The reaction SiH3Cl(g) → SiH2Cl* + H* (dissociative adsorption) at the two atoms of one dimer (bare Ge and bare Ge) on otherwise H-covered Si(001)-2×1 (2.36 nm² cell) was studied in transition-state theory on rev-vdW-DF2//r²SCAN+rVV10 (remark: r2SCAN+rVV10 missed its lab check on barriers), where its log10 of the rate of crossing the barrier in s⁻¹ (from the gas at 1 Torr, per free site, 400 °C) equals 0.5, its log10 of the rate of crossing the barrier in s⁻¹ (from the gas at 1 Torr, per free site, 600 °C) equals 0.9, its log10 of the rate of crossing the barrier in s⁻¹ (from the gas at 1 Torr, per free site, 800 °C) equals 1.2, its log10 of the rate of crossing the barrier in s⁻¹ (from the gas at 1 Torr, per free site, 1000 °C) equals 1.4, its log10 of the rate constant of crossing the barrier in s⁻¹ (from the adsorbed state, 400 °C) equals 8.9 and its log10 of the rate constant of crossing the barrier in s⁻¹ (from the adsorbed state, 600 °C) equals 9.6. Within transition-state theory on ωB97M-V//r²SCAN+rVV10, the reaction Si2H6(g) + H* → SiH3* + SiH4(g) (exchange with a surface group; the molecule's Si atom gives one of its own H atoms to the leaving group, and takes the surface's) at a surface Si atom on H-passivated Si(001)-(2×1) with one C atom immediately below the reaction site (2.36 nm² cell) (remark: not checked against measurements) is found to have a log10 of the rate of crossing the barrier in s⁻¹ (from the gas at 1 Torr, per free site, 400 °C) of -9.4, a log10 of the rate of crossing the barrier in s⁻¹ (from the gas at 1 Torr, per free site, 600 °C) of -6.6, a log10 of the rate of crossing the barrier in s⁻¹ (from the gas at 1 Torr, per free site, 800 °C) of -4.8, a log10 of the rate of crossing the barrier in s⁻¹ (from the gas at 1 Torr, per free site, 1000 °C) of -3.5, a log10 of the rate constant of crossing the barrier in s⁻¹ (from the adsorbed state, 400 °C) of -2.1 and a log10 of the rate constant of crossing the barrier in s⁻¹ (from the adsorbed state, 600 °C) of 1.3.